First-principles data

Within PET-OMat-S (machine-learned potential), the (11-20) AlTa surface in P-6m2, #187 (4.4-Å-thick slab) is found to have a surface formation energy of 1.79 J/m2.

the (100) AuAgTe surface in Cmcm, #63 (6.6-Å-thick slab) was studied in PBEsol, where its ionisation energy equals 4.95 eV.

An In-for-Sn substitution (In_Sn) in chalcopyrite zinc tin phosphide in I-42d, #122 (1-in-8 replacement) was studied in PET-OMat-S+D3(BJ) (machine-learned potential), where its substitution energy E_sub equals 0.31 eV.

ordered Zn0.25Cd0.25Hg0.5S0.75Se0.25 in Pmm2, #25 was studied in PBE, where its average bond length from Zn to its 4 closest atoms equals 2.398 Å.

A C-for-N substitution (C_N) (next to 6 Nb) in NbZrN2 in P-3m1, #164 (1-in-16 replacement) was studied in PET-OMat-S (machine-learned potential), where its substitution energy E_sub equals 1.15 eV.

Within PW91, rutile ruthenium dioxide is found to have a N(E) within ~0.4 eV of EF of 0.643 states/eV per atom.

the (100) WTa surface in Cmmm, #65 (11.3-Å-thick slab) was studied in PBE, where its N(E) within ~0.2 eV of EF equals 1.108 states/eV per atom.

ZnMg2 in C2/c, #15 was studied in PBE, where its N(E) within ~0.2 eV of EF equals 0.313 states/eV per atom.

ZnMg2O3 in I4/mmm, #139 (at a (001) biaxial strain of +0.75%) was studied in PBE, where its computed largest spacing between adjacent energy levels near the Fermi level equals 2.452 eV and its computed ε(lowest unoccupied) − ε(highest occupied) equals 2.452 eV.

Within HSE06@PBE, the (11-20) surface of BaSrNF in R3m (5.8 Å film) is found to have an ionisation energy of 2.87 eV.

Within LDA, a S-for-F substitution (S_F) (site 2 of 3) in Li6F5Cl in P2/m, #10 (1-in-10 replacement) (remark: doubtful) is found to have a net spin magnetization integrated over the cell of 0.000 μB and a max. atomic spin moment ms of 0.000 μB.

A neutral Ge-on-Si antisite (4-fold site) in Si2CGe in P3m1 (36-atom cell, from the pure elements) was studied in PET-MAD-S 1.6 (machine-learned potential), where its formation energy E_f equals 0.56 eV.